Computed values

Task: estimate the r2SCAN result for Sc3Ga3Al2 intermetallic (Cmcm, no. 63).
Answer: average QTAIM atomic volume of Sc 12.7 Å3, average QTAIM atomic volume of Ga 27.1 Å3 and average QTAIM atomic volume of Al 14.4 Å3

Task: estimate the r2SCAN result for β-Mn-type Mo3Al2C.
Answer: bulk modulus B_0 232 GPa
Measurements on it find a bulk modulus of 221 GPa (β-Mn type, polycrystal, 298 K, Birch equation of state fit, high-pressure XRD).

Task: estimate the r²SCAN with spin–orbit coupling result for Ca5Al2Ge2N8 (Pbcn, no. 60).
Answer: VB spin splitting 0.00 meV, valence-band spin-splitting strength α_v 0.00 eV Å, conduction band spin-splitting energy 0.00 meV and conduction band spin splitting parameter α_c 0.00 eV Å

Q: What does r²SCAN+rVV10 give for AgReBr6 (R-3)?
A: The intraband plasma frequency is 1.18 eV, the rms Fermi velocity ⟨v_F²⟩^(1/2) is 1.91 ×10⁵ m/s, the electrical resistivity times electron MFP is 70.6 ×10⁻¹⁶ Ω m², the minimum plasma frequency is 1.13 eV, the largest intraband plasma frequency is 1.28 eV and the product of resistivity and electron mean free path along the most favourable axis is 60.8 ×10⁻¹⁶ Ω m².

Q: What does r2SCAN give for Sr2MgPt4Ga3 intermetallic (P-4m2, no. 115)?
A: The ε″ (interband, 0.5 eV) is 99, the ε″ (interband, 0.75 eV) is 58, the ε″ (interband, 1 eV) is 41, the ε″ (interband, 1.25 eV) is 31, the ε″ (interband, 1.5 eV) is 22 and the ε″ (interband, 2 eV) is 11.

Q: What does r²SCAN+rVV10 give for SrAsSe3 (P21/c, no. 14)?
A: The formation energy is -1.02 eV atom⁻¹.

Q: What does r2SCAN give for Ca2Ir2Pt intermetallic (Immm, no. 71)?
A: The colour parameter L* is 73, the CIELAB red-green coordinate a* is 2, the b* is -1 and the CIELAB chroma is 2.

Task: estimate the r2SCAN result for Zr2MnIn intermetallic (Pmma, no. 51).
Answer: electron occupation of the 5p subshell per indium atom 2.4 and occupied In 5p band center relative to the Fermi level -2.57 eV

Q: What does r²SCAN+rVV10 give for MgHg2Cd2Te5 (I-4m2)?
A: The electron effective mass in the ab plane is 0.080 m0 and the electron effective mass along [001] is 0.092 m0.

Task: estimate the r2SCAN result for Ba2(PO4)I (P21/c, no. 14).
Answer: average QTAIM atomic volume of Ba 26.6 Å3, average QTAIM atomic volume of P 2.8 Å3, average QTAIM atomic volume of O 16.4 Å3 and average QTAIM atomic volume of I 59.2 Å3

Task: estimate the r²SCAN+rVV10 result for C10H10Br4MnN2 (C2/c, no. 15).
Answer: band-gap shift per unit pressure -8.0 meV/GPa, theoretical volume deformation potential of the band gap a_V 0.18 eV, theoretical derivative of the smallest direct gap with respect to ln V 0.30 eV, logarithmic derivative of the magnetic moment with respect to volume 0.04 and bulk modulus of elasticity 21.9 GPa

Q: What does r2SCAN give for Pb2Cu7(AsO4)6 (P-1, no. 2)?
A: The Cu-site μ_spin magnitude (incl. SOC) is 0.68 μ_B and the net spin moment with SOC is 1.00 μB per formula unit.

Task: estimate the r²SCAN+rVV10 result for Rb3Tl3GeI8 (R-3m, no. 166).
Answer: formation energy -1.00 eV atom⁻¹

Task: estimate the r2SCAN result for Ti8AlBi2 intermetallic (C2/m, no. 12).
Answer: formation energy -0.20 eV atom⁻¹

Task: estimate the r²SCAN+rVV10 result for Ac2ONI (I-4m2, no. 119).
Answer: electron density-of-states effective mass 0.65 m0, electron effective density of states (Nc) at room temperature 1.3e+19 per cm³, spacing of the two lowest CBs 1.00 eV, effective mass of holes 1.7 m0, hole density-of-states effective mass 3.6 m0 and effective density of states for holes at room temperature 1.7e+20 per cm³

Task: estimate the r²SCAN+rVV10 result for Ba3Au2Sb2 (barium gold antimonide) (C2/m, no. 12).
Answer: NN Au–Au separation 2.84 Å, shortest Au–Sb bond length 2.95 Å and shortest Ba–Au bond length 3.27 Å

Task: estimate the r2SCAN result for Rh2PtSn2 intermetallic (Cmc21, no. 36).
Answer: intensity reflection coefficient at 450 nm 48 %, intensity reflection coefficient at 550 nm 50 %, intensity reflection coefficient at 633 nm 54 % and intensity reflection coefficient at 650 nm 54 %

Q: What does r2SCAN give for Y3Mg2AgAu3 (Amm2) (remark: metallic, and in good metals electrons carry most of the heat)?
A: The Pugh's ratio B/G is 3.24, the longitudinal acoustic velocity is 3.72 km s⁻¹, the shear-wave speed c_s is 1.74 km s⁻¹, the average acoustic velocity is 1.96 km s⁻¹, the Debye characteristic temperature is 208 K and the κ_min is 0.51 W/(m K).

Q: What does HSE06 give for Au2Te3Se (P-1, no. 2)?
A: The theoretical band gap including spin-orbit coupling is 0.00 eV.

Task: estimate the r2SCAN result for NbIrAl2 intermetallic (P4/mmm, no. 123).
Answer: ε_1 at 633 nm 1.8 and imaginary part of the relative permittivity at 633 nm 21

Q: What does r2SCAN give for CoNiZnSn intermetallic (F-43m, no. 216)?
A: The N(E_F) is 0.26 per eV per atom.

Task: estimate the r²SCAN+rVV10 result for Sb-121 Mossbauer data on Y2MgSb4 (yttrium magnesium antimonide) (P-4m2, no. 115).
Answer: average isomer shift relative to InSb 0.21 mm/s

Q: What does r²SCAN shifted to the HSE06 gap give for SrSc2S4 (strontium scandium sulfide) (Cmcm, no. 63)?
A: The long-wavelength refractive index is 2.51, the ε_inf is 6.32, the optical constant n at 589 nm is 2.72, the optical anisotropy Δn in the long-wavelength limit is 0.049, the birefringence at a wavelength of 589 nm is 0.058 and the direct-transition absorption onset at α = 1 × 10⁴ cm⁻¹ is 2.46 eV.

Task: estimate the r2SCAN result for Sr5Pd2In intermetallic (I4/mcm, no. 140).
Answer: G 15.5 GPa, E-modulus 39.7 GPa, lateral contraction ratio ν 0.28, density ρ 4.70 g/cm3, bulk modulus of elasticity 29.8 GPa and universal anisotropic index 0.63

Task: estimate the HSE06 result for K2SrHgF8 (potassium strontium mercury fluoride) (P2/m, no. 10).
Answer: theoretical band gap E_g 1.45 eV

Q: What does r2SCAN give for BaSr7Ti8O24 (barium strontium titanium oxide) (Pm-3m, no. 221)?
A: The formation energy is -3.44 eV atom⁻¹.

Q: What does r2SCAN give for MnCoPdGa (F-43m)?
A: The λ at the reflectance dip is 430 nm and the reflectivity at the bottom of the spectral dip is 39 %.

Task: estimate the HSE06 result for Fr2LiSbBr6 (Fm-3m, no. 225).
Answer: theoretical band gap E_g 3.00 eV

Q: What does r²SCAN+rVV10 give for Pb4GeTeS4 (R3m)?
A: The average volume per atom is 26.4 Å^3/atom.

Q: What does r²SCAN+rVV10 give for Fr2LiEuCl6 (francium lithium europium chloride) (Fm-3m, no. 225)?
A: The average QTAIM atomic volume of Fr is 40.2 Å3, the average QTAIM atomic volume of Li is 3.8 Å3, the average QTAIM atomic volume of Eu is 16.6 Å3 and the average QTAIM atomic volume of Cl is 31.9 Å3.

Task: estimate the r²SCAN+rVV10 result for Rb2NiPt2S4 (rubidium nickel platinum sulfide) (Fmmm, no. 69).
Answer: average QTAIM atomic volume of Rb 27.2 Å3, average QTAIM atomic volume of Ni 12.8 Å3, average QTAIM atomic volume of Pt 21.7 Å3 and average QTAIM atomic volume of S 25.7 Å3

Q: What does r2SCAN give for ZrPd3In2 intermetallic (P4/mmm, no. 123)?
A: The ε″ (interband, 3 eV) is 11 and the ε″ (interband, 5 eV) is 12.